Calculated properties

formula; case; method; remark; result
amorphous InGaZnO_x (In/Ga/Zn molar ratio 5/1/6); Zn atom (bonded to 4 O at 1.90 to 2.06 Å) (the lower in coupling of 2 such), melt-quench model no. 2, without defects; LAK on r2SCAN geometries; "such values missed their lab check; a learned potential made the glass"; zinc-67 quadrupolar coupling C_Q -14.3 MHz
amorphous form of InGaZnO4; "Zn atom (bonded to 4 O; 3.58 Å from the defect) at an O vacancy holding two H (charge +2; as one H on metal and a hydroxyl; the missing O was bonded to 2 Ga and 1 Zn; nearest metals Ga at 1.8 Å, Ga at 1.9 Å, Zn at 2.5 Å, Zn at 3.9 Å and Ga at 3.9 Å)"; LAK on r2SCAN geometries; "such values missed their lab check; a learned potential made the glass"; zinc-67 quadrupolar coupling C_Q -27.2 MHz
a-In-Zn-O (cation ratio In:Zn = 1:3); "Zn atom (bonded to 4 O; 3.61 Å from the defect) at an O vacancy (charge 0; the missing O was bonded to 1 In and 3 Zn; nearest metals Zn at 1.4 Å, Zn at 1.8 Å, In at 2.0 Å, Zn at 2.5 Å and Zn at 3.1 Å)"; HSE06 on r2SCAN geometries; "such values missed their lab check; a learned potential made the glass; the structure isn't a minimum in HSE06; the sign means little, as η is near 1"; zinc-67 quadrupolar coupling C_Q 19.5 MHz
amorphous InGaZnO_x (In/Ga/Zn molar ratio 3/1/2); "Zn atom (bonded to 4 O; 3.35 Å from the defect) at interstitial H (charge -1; as H on metal; nearest metals Ga at 1.6 Å, In at 2.2 Å, Zn at 3.2 Å, Zn at 3.3 Å and Zn at 3.3 Å)"; HSE06 on r2SCAN geometries; "such values missed their lab check; a learned potential made the glass; usually not the lowest form at this charge"; zinc-67 quadrupolar coupling C_Q 23.0 MHz
amorphous InGaZnO_x (In/Ga/Zn molar ratio 1/4/1); "Zn atom (bonded to 4 O; to 5 O without the defect; 3.74 Å from the defect) at an O vacancy holding one H (charge +1; as H on metal; the missing O was bonded to 3 Ga; nearest metals Ga at 1.8 Å, Ga at 2.3 Å, Ga at 2.8 Å, Ga at 3.0 Å and Ga at 3.1 Å)"; r2SCAN meta-GGA; "such values missed their lab check; a learned potential made the glass"; "zinc-67 quadrupolar coupling C_Q -8.1 MHz; EFG asymmetry parameter η 0.18"
amorphous InGaZnO_x (In/Ga/Zn molar ratio 1/1/2); "Zn atom (bonded to 3 O; to 4 O without the defect; 2.17 Å from the defect) at an O vacancy (charge 0; the missing O was bonded to 1 In, 1 Ga and 2 Zn; nearest metals In at 1.5 Å, Zn at 2.2 Å, Zn at 2.3 Å, Ga at 2.7 Å and Zn at 3.5 Å)"; r2SCAN meta-GGA; "such values missed their lab check; a learned potential made the glass"; "zinc-67 quadrupolar coupling C_Q -18.4 MHz; EFG asymmetry parameter η 0.50"
amorphous In-Zn oxide (In:Zn = 1:5); "Zn atom (bonded to 4 O; to 5 O without the defect; 2.27 Å from the defect) at an O vacancy holding one H (charge +1; as H on metal; the missing O was bonded to 4 Zn; nearest metals Zn at 1.8 Å, Zn at 1.8 Å, Zn at 2.4 Å, Zn at 2.9 Å and Zn at 3.1 Å)"; r2SCAN meta-GGA; "such values missed their lab check; a learned potential made the glass"; "zinc-67 quadrupolar coupling C_Q -21.0 MHz; EFG asymmetry parameter η 0.20"
amorphous InGaZnO_x (In/Ga/Zn molar ratio 4/2/3); "Zn atom (bonded to 4 O; 2.39 Å from the defect) at interstitial H (charge -1; as a hydroxyl; nearest metals Zn at 2.4 Å, Ga at 2.5 Å, Zn at 3.0 Å, In at 3.2 Å and Ga at 3.3 Å)"; r2SCAN meta-GGA; "such values missed their lab check; a learned potential made the glass; it may ionize in a larger cell; metals trap two of the electrons, and in HSE06 such forms are almost never as stable as charge +1; includes a lasting rearrangement of the glass"; "zinc-67 quadrupolar coupling C_Q 11.8 MHz; EFG asymmetry parameter η 0.77"
amorphous InGaZnO_x (In/Ga/Zn molar ratio 2/1/1); "Zn atom (bonded to 4 O; 3.26 Å from the defect) at interstitial H (charge -1; as H on metal; nearest metals Ga at 1.7 Å, Ga at 1.7 Å, Ga at 2.8 Å, Ga at 3.1 Å and Zn at 3.3 Å)"; HSE06 on r2SCAN geometries; "such values missed their lab check; a learned potential made the glass; usually not the lowest form at this charge"; zinc-67 quadrupolar coupling C_Q -29.5 MHz
amorphous InGaZnO_x (In/Ga/Zn molar ratio 2/2/1); "Zn atom (bonded to 4 O; 3.98 Å from the defect) at interstitial H (charge +1; as a hydroxyl; nearest metals Ga at 2.5 Å, In at 2.7 Å, Ga at 2.8 Å, Zn at 2.8 Å and In at 2.9 Å)"; HSE06 on r2SCAN geometries; "such values missed their lab check; a learned potential made the glass"; zinc-67 quadrupolar coupling C_Q -15.2 MHz
amorphous InGaZnO_x (In/Ga/Zn molar ratio 1/1/4); Zn atom (bonded to 5 O at 1.95 to 2.38 Å), melt-quench model no. 3, without defects; HSE06 on r2SCAN geometries; "such values missed their lab check; a learned potential made the glass"; zinc-67 quadrupolar coupling C_Q 22.4 MHz
amorphous InGaZnO_x (In/Ga/Zn molar ratio 2/1/3); "Zn atom (bonded to 4 O; 3.24 Å from the defect) at interstitial H (charge -1; as H on metal; nearest metals Ga at 1.7 Å, Zn at 2.0 Å, Zn at 2.4 Å, Zn at 2.8 Å and Zn at 3.2 Å)"; LAK on r2SCAN geometries; "such values missed their lab check; a learned potential made the glass; usually not the lowest form at this charge"; zinc-67 quadrupolar coupling C_Q 22.8 MHz
a-Ga-Zn-O (cation ratio Ga:Zn = 1:2); "Zn atom (bonded to 4 O; 3.48 Å from the defect) at an O vacancy (charge 0; the missing O was bonded to 4 Zn; nearest metals Zn at 1.5 Å, Zn at 1.5 Å, Zn at 1.8 Å, Ga at 2.9 Å and Zn at 3.0 Å)"; HSE06 on r2SCAN geometries; "such values missed their lab check; a learned potential made the glass"; zinc-67 quadrupolar coupling C_Q 17.2 MHz
amorphous InGaZnO_x (In/Ga/Zn molar ratio 1/3/6); Zn atom (bonded to 4 O at 1.90 to 2.17 Å), melt-quench model no. 1, without defects; r2SCAN with semicore states; "such values missed their lab check; a learned potential made the glass"; zinc-67 quadrupolar coupling C_Q 28.7 MHz
a-Ga-Zn-O (cation ratio Ga:Zn = 5:1); "Zn atom (bonded to 4 O; 3.50 Å from the defect) at interstitial H (charge +1; as a hydroxyl; nearest metals Ga at 2.5 Å, Zn at 2.6 Å, Ga at 2.8 Å, Ga at 3.4 Å and Zn at 3.5 Å)"; r2SCAN meta-GGA; "such values missed their lab check; a learned potential made the glass; includes a lasting rearrangement of the glass"; "zinc-67 quadrupolar coupling C_Q 22.5 MHz; EFG asymmetry parameter η 0.88"
a-Ga-Zn-O (cation ratio Ga:Zn = 1:5); Zn atom (bonded to 4 O at 1.89 to 2.13 Å) (the lower in coupling of 2 such), melt-quench model no. 1, without defects; r2SCAN with semicore states; "such values missed their lab check; a learned potential made the glass"; zinc-67 quadrupolar coupling C_Q 27.9 MHz
amorphous In-Ga-Zn oxide (In:Ga:Zn = 2:1:2); "Zn atom (bonded to 4 O; 2.13 Å from the defect) at an O vacancy (charge +2; the missing O was bonded to 3 In and 1 Zn; nearest metals In at 2.1 Å, Zn at 2.1 Å, In at 2.3 Å, In at 2.7 Å and In at 3.3 Å)"; r2SCAN meta-GGA; "such values missed their lab check; a learned potential made the glass"; "zinc-67 quadrupolar coupling C_Q -18.9 MHz; EFG asymmetry parameter η 0.29"
amorphous In-Ga-Zn oxide (In:Ga:Zn = 1:2:1); Zn atom (bonded to 4 O at 1.90 to 2.01 Å), defect-free, quenched sample 1; r2SCAN with semicore states; "such values missed their lab check; a learned potential made the glass"; zinc-67 quadrupolar coupling C_Q 17.5 MHz
amorphous InGaZnO_x (In/Ga/Zn molar ratio 1/3/2); "Zn atom (bonded to 4 O; 3.25 Å from the defect) at interstitial H (charge -1; as a hydroxyl; nearest metals Ga at 2.3 Å, Zn at 2.6 Å, Ga at 2.7 Å, Zn at 2.9 Å and Zn at 3.3 Å)"; LAK on r2SCAN geometries; "such values missed their lab check; a learned potential made the glass; metals trap two of the electrons, and in HSE06 such forms are almost never as stable as charge +1"; zinc-67 quadrupolar coupling C_Q 41.1 MHz
a-Ga-Zn-O (cation ratio Ga:Zn = 1:1); "Zn atom (bonded to 4 O; to 5 O without the defect; 2.61 Å from the defect) at interstitial H (charge +1; as a hydroxyl; nearest metals Ga at 2.4 Å, Ga at 2.6 Å, Zn at 2.6 Å, Zn at 2.6 Å and Zn at 2.6 Å)"; HSE06 on r2SCAN geometries; "such values missed their lab check; a learned potential made the glass; includes a lasting rearrangement of the glass"; zinc-67 quadrupolar coupling C_Q 32.7 MHz
amorphous InGaZnO_x (In/Ga/Zn molar ratio 3/1/1); "Zn atom (bonded to 5 O; 3.15 Å from the defect) at an O vacancy (charge 0; the missing O was bonded to 2 In and 2 Zn; nearest metals In at 1.8 Å, Zn at 2.0 Å, Zn at 2.1 Å, In at 2.4 Å and Zn at 3.2 Å)"; LAK on r2SCAN geometries; "such values missed their lab check; a learned potential made the glass"; zinc-67 quadrupolar coupling C_Q -25.5 MHz